Simulation summary

| compound | symmetry | system | functional | defect formation enthalpy ΔH_f [eV] |
|---|---|---|---|---|
| ZnPt3O6 | Cmmm | neutral oxygen-site vacancy (VO), O-rich | r2SCAN | 2.53 |